Computed values

compound; case; theory; remark; expansion (+) or contraction (−) of the 4–5 cation layer spacing relative to bulk (numbering starts at the face with the higher vacuum level) [%]
freestanding (101)-oriented tetragonal Hf0.5Zr0.5O2 (P42/nmc) thin film with a thickness of 5 cation layers; indexed on a 3.6 × 3.6 × 5.2 Å cell, Hf and Zr in alternate planes, with 3 H2O taken up on each face per 45 Å² cell; r²SCAN+rVV10; "not checked against measurements; it may have no barrier to the lower form; sensitive to the arrangement of H; only metastable"; 2.6